First-principles data

## Sn5BiSb4 (space group I4/mmm)
r2SCAN+rVV10 results
mean Bader basin volume (Sn): 26.0 Å³
mean Bader basin volume (Bi): 32.1 Å³
mean Bader basin volume (Sb): 31.8 Å³

## Y2Pd2Pt4P (space group I4/mmm)
DFT (r2SCAN) results
mean Bader basin volume (Y): 13.9 Å³
mean Bader basin volume (Pd): 17.9 Å³
mean Bader basin volume (Pt): 21.1 Å³
mean Bader basin volume (P): 10.9 Å³

## Y3Zn2In (space group P4/mmm)
DFT (r2SCAN) results
mean Bader basin volume (Y): 17.9 Å³
mean Bader basin volume (Zn): 27.5 Å³
mean Bader basin volume (In): 34.6 Å³

## Mg2SnTa2O8 (space group C2/c)
DFT (r2SCAN) results
mean Bader basin volume (Mg): 4.8 Å³
mean Bader basin volume (Sn): 18.7 Å³
mean Bader basin volume (Ta): 9.5 Å³
mean Bader basin volume (O): 14.4 Å³

## FeBr2·4H2O (space group P2_1/c)
r2SCAN+U+rVV10 results
mean Bader basin volume (Fe): 10.3 Å³
mean Bader basin volume (O): 17.1 Å³
mean Bader basin volume (H): 2.2 Å³
mean Bader basin volume (Br): 37.7 Å³

## Li13Sn5 (space group P-3m1)
DFT (r2SCAN) results
mean Bader basin volume (Li): 4.0 Å³
mean Bader basin volume (Sn): 54.4 Å³

## LaYPd2As2 (space group P-3m1)
DFT (r2SCAN) results
mean Bader basin volume (La): 21.5 Å³
mean Bader basin volume (Y): 15.1 Å³
mean Bader basin volume (Pd): 21.5 Å³
mean Bader basin volume (As): 23.8 Å³

## AgZn2AlSe4 (space group I-42m)
DFT (r2SCAN) results
mean Bader basin volume (Ag): 23.1 Å³
mean Bader basin volume (Zn): 14.8 Å³
mean Bader basin volume (Al): 6.3 Å³
mean Bader basin volume (Se): 32.6 Å³